Simulation summary

parallel bilayer of GaSe-type AlTe in AbbA AbbA stacking, sites lettered from the bottom, anions in capitals by optB86b-vdW (remark: not checked against measurements; sensitive to the choice of valence shells) -> energy difference ΔE from the AbbA BccB stacking order 84.55 meV per unit cell, vdW gap d_vdW (atomic plane to atomic plane) 4.206 Å
Er substituting for Al at the 180° domain wall on (11-20) in wurtzite AlN, the armchair inversion boundary, charge 0, one defect per 107 Å² of wall by HSE06 on r2SCAN+rVV10 geometries (remark: not checked against measurements) -> trapping energy of the defect at the domain wall, positive if attractive 0.030 eV, magnitude of ΔE between the domains on either side of the wall 0.000 eV
N(CH3)2 adsorbed on the η2-phase CuAl (001) surface, Al/Cu-terminated, in the b < c < a cell setting, 1.23 nm² cell by r2SCAN+rVV10//rev-vdW-DF2 (remark: not checked against measurements; the surface itself rearranges; may be far too high, as forms that rebuild the surface were set aside) -> E_f/adsorbate (mean) at 6.5 per nm², gas references CH4, NH3 and H2 1.92 eV
Cl-terminated α-cristobalite SiO2(101) (4.9 Cl nm⁻²), etch step (*O)3SiCl + HF(g) + HF(g) → (*O)2SiClF + *OH + HF(g) (HF breaking the Si-O back bond, with a second HF as the proton's relay), 1.63 nm² cell by r2SCAN+rVV10 -> ZPE(TS) − ZPE(adsorbed reactant) 0.02 eV, zero-point energy correction to the TS energy with respect to the isolated reactants 0.17 eV, ΔE_ZPE (coadsorption of both molecules, before reaction) 0.15 eV, ZPE contribution to the overall reaction energy (reactants and products both separated) 0.11 eV
surface reaction RuCl2(CO)3_ads → RuCl(CO)3_ads + Cl_ads on Ru(0001) with 7.9 × 10¹⁴ cm⁻² of preadsorbed NH, 1.02 nm² cell by harmonic transition-state theory on RPBE//rev-vdW-DF2 (remark: the layer rearranges into a higher form than its reference, and a lower one may exist; the barrier may be too high, as the path starts above the reactants' lowest state; may be too fast, as any rise to the separated fragments isn't counted) -> log10(k_1/s⁻¹), forward step, T = 200 °C 7.7, log10(k_1/s⁻¹), forward step, T = 300 °C 8.7, log10(k_1/s⁻¹), forward step, T = 400 °C 9.4
hydroxylated (-111) surface of monoclinic HfO2 with 2.3 terminal OH/nm² and 2.3 bridging OH/nm², band of the bend of OH bonded to two Hf (the highest in wavenumber of 4 such; 2 modes per cell) at the reacting site after the step (O)2HfCl2* + H2O → (O)2HfCl(OH)* + HCl (earlier: HfCl4 binds at O-H and loses Cl as HCl, then the grafted group loses Cl as HCl to another O-H), 1.3 nm² cell by PBEsol (remark: not checked against measurements; the product may have lower forms) -> IR intensity per cell with the field normal to the surface 0.5 km/mol
gas-phase ion-pair formation e⁻ + InMe(NMe2) → InMe⁻ + NMe2⁺ (rearranged) + e⁻ by B2GP-PLYP-D3(BJ)//ωB97X-D3(BJ) (remark: not checked against measurements) -> E_th (thermochemical, 0 K) 6.69 eV
antipolar Pbca-HfO2 with 12.5% of the host cations replaced by titanium, clamped to the polar phase's (001) plane at +2% biaxial strain, in its own lowest orientation, one quasi-random Hf28Ti4O64 cell by LDA (remark: not checked against measurements) -> smallest pseudocubic lattice constant 4.835 Å, second-longest pseudocubic lattice parameter 5.036 Å, long-axis lattice parameter of the pseudocubic cell 5.259 Å
aqueous reaction of OH⁻ and N(CH3)4⁺ with Si(NH2)2(OH)-NH2 (a model cluster for Si3N4) that breaks the Si–N bond, 3 further explicit waters, etchant at 1 mol/L, its parts already together, associative path by ωB97M-V/SMD//B3LYP-D4 (remark: this method missed its lab check; ωB97M-V's Si-N barriers are far below those from measured etch rates) -> Gibbs free energy barrier at 25 °C (largest rise from the reactants or any preceding minimum) 61.0 kJ/mol, base-10 logarithm of the per-bond Eyring rate in s⁻¹ at 25 °C and a pre-associated etchant concentration of 1 mol L⁻¹ 2.1
SiGe (F-43m) with V replacing 1.56% of the Si atoms (3.7×10²⁰ cm⁻³), ordered alloy, periodic array of neutral dopants, at the undoped r2SCAN lattice by r2SCAN (remark: the same calculation in HSE06 missed its lab check) -> relative SOC shift of the hole optical mass in the pristine crystal under equivalent rigid-band hole doping 14 %
wurtzite GaN [P63mc, no. 186], complex formed by gallium-site manganese and gallium-site indium, charge -1, spin 5/2, about Cs symmetry, nucleus: Ga with 4 N at 1.90 to 1.96 Å, 3.18 Å from the atom with the most spin, mean of 2 alike by HSE06 -> nuclear quadrupole coupling constant (NQCC) of gallium-69 -13.2 MHz, EFG asymmetry parameter η 0.24, net unpaired spin inside the atomic Voronoi polyhedron 0.010 electrons, PAW-sphere s spin population of the atom 0.002 electrons, net p-electron spin within the atom's projector augmented-wave sphere 0.003 electrons, N_d↑ − N_d↓ in the atom's PAW sphere 0.003 electrons
amorphous In-Ga-Zn oxide (In:Ga:Zn = 2:1:1), H on metal at an O vacancy holding two H (charge 0) by LAK on r2SCAN geometries (remark: such values missed their lab check, which had only other elements; a learned potential made the glass; some sites include a lasting rearrangement of the glass) -> ²H C_Q magnitude (mean of 16 sites) 0.061 MHz, magnitude of the ²H NQCC C_Q, lowest of 16 sites 0.027 MHz, ²H C_Q magnitude (max. of 16 sites) 0.092 MHz, 1σ spread in the magnitude of C_Q(²H) across 16 sites 0.022 MHz, mean magnitude of the nuclear quadrupole coupling constant C_Q of ²H over the 4 sites bonded to 2 In 0.063 MHz, mean ²H abs(C_Q), 3 sites bonded to 2 In and 1 Zn 0.044 MHz